First-principles data

Calculations on orthorhombic Cu4O(AsO4)2 with r2SCAN shifted to the HSE06 gap yield a long-wavelength refractive index of 1.95, an optical permittivity ε_opt of 3.80, a 589 nm refractive index of 2.02, a birefringence in the long-wavelength limit of 0.164, a birefringence at 589 nm of 0.186 and an Abbe value of 16.

Calculations on B6 Ba7 Ga1 O18 in R-3 with DFT (r2SCAN) yield a 5d-projected local density of states at the Fermi level per eV per barium atom of 0.048, a 4s-projected local density of states at the Fermi level per eV per gallium atom of 0.006, a 4p-projected local density of states at the Fermi level per eV per gallium atom of 0.009, a 2p-projected local density of states at the Fermi level per eV per boron atom of 0.004 and a 2p-projected local density of states at the Fermi level per eV per oxygen atom of 0.65.

Calculations on LaRh2AsP in P4/nmm with DFT (r2SCAN) yield a shear modulus μ of 69.4 GPa, a Young's modulus E of 181 GPa, a ν of 0.30, a mass density of 8.40 g/cc, a K of 151 GPa and a universal elastic anisotropy index of 0.07.

With DFT (r2SCAN), we obtain for Bi1 Cl4 La3 O4 in Amm2 an average QTAIM charge of La of 2.15 e, an average QTAIM charge of Bi of 1.92 e, an average QTAIM charge of O of -1.32 e and an average QTAIM charge of Cl of -0.78 e.

With r2SCAN+rVV10, we obtain for C10H12N2O10S2Zn in P21/c an average Bader volume per N atom of 14.9 Å^3, an average Bader volume per H atom of 3.8 Å^3, an average Bader volume per Zn atom of 8.7 Å^3, an average Bader volume per C atom of 9.6 Å^3, an average Bader volume per O atom of 16.5 Å^3 and an average Bader volume per S atom of 5.0 Å^3.

With DFT (r2SCAN), we obtain for Cr1 F2 In1 Se1 in P4/mmm an electric field gradient V_zz at In of 24.5 ×10²¹ V/m², an EFG asymmetry parameter η at the In site of 0.00, a modulus of the indium nuclear quadrupole coupling e²Qq/h of 458 MHz, a maximum indium nuclear quadrupole resonance (NQR) frequency of 76.4 MHz, an electric field gradient V_zz at Cr of -3.77 ×10²¹ V/m² and an EFG asymmetry parameter η at the Cr site of 0.00.

With DFT (r2SCAN), we obtain for F8 K3 Zn2 in R-3m a magnetisation μ_0M of 0.056 T and a spin polarisation at the Fermi level of -100 %.

With r2SCAN+U, we obtain for Cl6 Co1 Na1 Sc1 in P-31c an average on-site plus induced spin moment μ_s per Co of 3 μB.

Calculations on Rb3Pm2DyO6 in C2/m with r2SCAN shifted to the HSE06 gap (remark: 4f levels left out) yield an absorption threshold for vertical transitions at α = 1 μm⁻¹ of 5.02 eV, a calculated absorption threshold measured from the band-gap energy of 0.09 eV, an absorption threshold for vertical transitions at α = 10 μm⁻¹ of 5.35 eV, a coefficient of direct absorption for 589 nm light of 0.00 per μm and a η_max of an ideal 0.5 μm thick solar cell (direct transitions only) of 0.0 %.

Calculations on Bi4 La8 Sb1 Te3 in R-3m with r2SCAN+rVV10 yield an electric field gradient V_zz at Sb of -1.83 ×10²¹ V/m², an EFG asymmetry parameter η at the Sb site of 0.00, a modulus of the antimony nuclear quadrupole coupling e²Qq/h of 24.1 MHz, a maximum antimony nuclear quadrupole resonance (NQR) frequency of 7.22 MHz, an electric field gradient V_zz at Te of 1.86 ×10²¹ V/m² and an EFG asymmetry parameter η at the Te site of 0.74.

With DFT (r2SCAN), we obtain for Al1 Ir1 Zr1 in P-62m a C11 of 246 GPa, a C12 of 119 GPa, a C13 of 169 GPa, a C33 of 187 GPa and a C44 of 85.5 GPa.

Calculations on Hf1 Ir9 Ta2 in P4/mmm with DFT (r2SCAN) yield an electronic density of states at the Fermi level N(E_F) of 0.40 per eV per atom.